First-principles data

Within r2SCAN, one extra V atom in RuSi (ruthenium monosilicide) (Pm-3m) (having replaced one Si by kick-out, that Si pushed off its site) is found to have a magnetic moment of V of 1.66 μB, a relaxation volume of 26.2 Å³, a shortest V-Si distance of 2.59 Å and a shortest V-Ru distance of 2.61 Å.

Within optB86b-vdW on r2SCAN geometries, one extra V atom in Ni3Si (trinickel silicide) (Pm-3m) (having replaced one Ni by kick-out, that Ni pushed off its site) is found to have a magnetic moment of V of 0 μB.

Vacancy-mediated vanadium diffusion in Ti2N (dititanium nitride) (P4_2/mnm) (replacing titanium, with a titanium-site vacancy as its partner) was studied in RPBE on r2SCAN geometries, where its magnetic moment of V (at the transition state) equals 1.04 μB.